Computed values

| formula | symmetry | case | functional | remark | result |
|---|---|---|---|---|---|
| FrAsH | C2/m, monoclinic | (010) face, film thickness 11.5 Å | DFT-PBEsol | doubtful: the gap is so narrow that the bands may be crossed or inverted | calculated band gap 0.14 eV |
| TaRu₃Si₂ | P4/mmm, tetragonal | - | DFT-PBEsol | without LO-TO splitting | highest zone-center phonon frequency 416 cm⁻¹ |
| WMo3C4 | Pmn21 | - | r²SCAN+SOC | - | density of states within about 0.4 eV of the Fermi level 0.195 states/eV per atom |
| SnGe₄C | I4̄m2, tetragonal | (100) face, H-capped slab of thickness 3.8 Å | HISS | - | calculated band gap 1.04 eV |
| ZrS₂I₂ | P1̄, triclinic | 2D sheet, 1L | HISS | - | electron affinity 4.29 eV |
| Au₈In₂Ge | Immm, orthorhombic | (001) face, film thickness 17.7 Å | TM | - | calculated band gap 0.00 eV |
| NaBa3SbO6 | R-3c | neutral O vacancy, 44-atom cell, from the pure elements | DFT-PBEsol | - | formation energy 4.16 eV |
| Ga₈SeS₇ | Cm, monoclinic | - | rev-vdW-DF2 | - | formation energy -0.72 eV per atom |